r2SCAN+rVV10 predicts that the band of the bend of OH bonded to Hf and Si (one mode per cell) at the reacting site after the step O-HfCl3* + H2 → O-HfHCl2* + HCl (earlier: HfCl4 binds at O-H and loses Cl as HCl) on (101) surface of α-cristobalite SiO2 with 4.9 Q³ silanols/nm² (1.6 nm² cell) (remark: such values missed their lab check in r2SCAN+rVV10; the product may have lower forms) has a harmonic wavenumber of 1103 cm-1.
PBEsol gives the band of the bend of CH bonded to two C, Pt and Ru (the 6th highest in wavenumber of 8 such; one mode per cell) at the reacting site after the step Pt(MeCp)Me3 → C9H15Pt* + H* (Pt(MeCp)Me3 dissociates at a C-H bond of the ring's methyl) on bare Ru(0001) (1.0 nm² cell) (remark: such values missed their lab check in r2SCAN+rVV10; the product may have lower forms) a harmonic wavenumber of 829 cm-1.
r2SCAN gives the B_Ga–N_i center in GaN (charge +1, Cs symmetry, local vibrational mode: the 2nd highest of 8) a harmonic wavenumber of 807 cm-1 and a harmonic wavenumber (¹⁰B in place of ¹¹B at the defect's B) of 829 cm-1.
rev-vdW-DF2 gives the band of the bend of NH bonded to two Si (the higher in wavenumber of 2 such; one mode per cell) at the reacting site before the step N-H* + N-Hf(NH2)3* → (N)2Hf(NH2)2* + NH3 (earlier: HfCl4 binds at N-H and loses Cl as HCl, then NH3 replaces the grafted group's Cl with NH2, releasing HCl (three times)) on β-Si3N4(0001) with NH2 and NH coverages of 6.0 and 6.0 nm⁻² (1.5 nm² cell) (remark: such values missed their lab check in r2SCAN+rVV10) a harmonic wavenumber of 1253 cm-1.
PBEsol predicts that the band of the Si-Cl stretch of Cl bonded to Si (one mode per cell) at the reacting site after the step SnCl4(g) → SnCl3* + Cl* (at two bonded surface atoms (bare Si and bare Si)) on Si(110) covered with hydrogen except at the reacting site (1.3 nm² cell) (remark: the product may have lower forms) has a harmonic wavenumber of 515 cm-1.
r2SCAN+rVV10 gives a gain peak (mostly the bend of OH bonded to three Al) in the infrared difference spectrum (after less before, reacting groups only, field normal to the surface, 20 cm-1 line width) of the step O-SiMe3* + Al2Me6 → O-Al2Me5* + SiMe4 (earlier: SiMe3(NMe2) binds at O-H and loses NMe2 as HNMe2) on OH-terminated α-Al2O3(0001) with 15.3 bridging OH nm⁻² (1.4 nm² cell) (remark: such values missed their lab check in r2SCAN+rVV10; the product may have lower forms) a harmonic wavenumber of 1278 cm-1.
PBEsol predicts that the band of the rock of CH3 bonded to C (mixed with the twist of CH2 bonded to C and S; rock of CH2 bonded to C and S; one mode per cell) at the reacting site after the step OH* + EtSH → SEt* + H2O on hydroxylated monoclinic HfO2(-111), with 2.3 terminal OH and 2.3 bridging OH per nm² (1.3 nm² cell) (remark: such values missed their lab check in r2SCAN+rVV10; the product may have lower forms) has a harmonic wavenumber of 993 cm-1.
rev-vdW-DF2 gives the band of the antisymmetric C-H stretch of CH3 bonded to Si (6 modes per cell) at the reacting site after the step SiHMe3 → SiMe3* + H* on uncovered (111) face of iridium (1.0 nm² cell) (remark: such values missed their lab check in r2SCAN+rVV10; the product may have lower forms) a harmonic wavenumber (intensity-weighted mean) of 2980 cm-1.
rev-vdW-DF2 predicts that the band of the Mo-O stretch of O bonded to Mo (the higher in wavenumber of 2 such; one mode per cell) at the reacting site after the step O-H* + O-MoO2Cl* → (O)2MoO2* + HCl (earlier: MoO2Cl2 binds at O-H and loses Cl as HCl) on a-InGaZnO4 surface at a coverage of 6.9 OH/nm² (1.2 nm² cell) (remark: such values missed their lab check in r2SCAN+rVV10; one small patch, and a learned potential made the glass; the product may have lower forms) has a harmonic wavenumber of 975 cm-1.